Calculated properties

compound  space group  system  functional  remark  result
CaAlSiO4F  C2/c  Ni-for-Al substitution, 1 in 6  TASK  -  total spin magnetic moment of the cell 3.01 Bohr magnetons; maximum local spin moment 2.084 Bohr magnetons
Cs2MoBr6  Fm-3m  Al-for-Mo substitution, 1 in 4  DFT-HSE06  -  total spin magnetic moment of the cell 5 Bohr magnetons; maximum local spin moment 1.536 Bohr magnetons
orthorhombic Sb2Se3  Pnma  Ti substituting for Sb (3-fold site), 1 in 16  rev-vdW-DF2  -  total spin magnetic moment of the cell 1 Bohr magnetons; maximum local spin moment 0.653 Bohr magnetons
Ga7P3As3Sb  Imm2  Fe-for-Ga substitution (site 7 of 7), 1 in 14  r2SCAN+rVV10  doubtful: the moment doesn't fit the electron count, so bands are partly filled on this k-mesh  total spin magnetic moment of the cell 4.874 Bohr magnetons; maximum local spin moment 3.572 Bohr magnetons
CoSb2-type IrN2  -  Te-for-Ir substitution, 1 in 16  DFT (LDA)  doubtful  total spin magnetic moment of the cell 0.082 Bohr magnetons; maximum local spin moment 0.020 Bohr magnetons
WAlO4  C2/m  P-for-O substitution (site 1 of 3), 6.25% P  DFT-r2SCAN  doubtful  total spin magnetic moment of the cell 0.500 Bohr magnetons; maximum local spin moment 0.100 Bohr magnetons
TiSn2Pt2Se10  P3m1  Nb substituting for Pt (site 1 of 2), 1 in 6  rVV10  doubtful  total spin magnetic moment of the cell 0.943 Bohr magnetons
Ba4Bi2O  P2_1/m  neutral Bi-site vacancy (8-fold site), 28-atom cell  r2SCAN+D3(BJ)  -  total spin magnetic moment of the cell 1 Bohr magnetons
Mg6W3O14N  P1  far pair  DFT-PBEsol  -  total spin magnetic moment of the cell 2 Bohr magnetons; maximum local spin moment 0.584 Bohr magnetons
high-pressure Ama2 LiBH4  -  neutral interstitial Cu, 48-atom cell  DFT-r2SCAN  doubtful  total spin magnetic moment of the cell 1 Bohr magnetons
CsSnF3  Pnma  neutral F vacancy (site 2 of 3), 40-atom cell  r2SCAN+D3(BJ)-ATM  -  total spin magnetic moment of the cell 1 Bohr magnetons; maximum local spin moment 0.102 Bohr magnetons
Ba2SrCl6  P-62m  S substituting for Cl (12-fold site), 8.33% S  SCAN  -  total spin magnetic moment of the cell 1 Bohr magnetons; maximum local spin moment 0.507 Bohr magnetons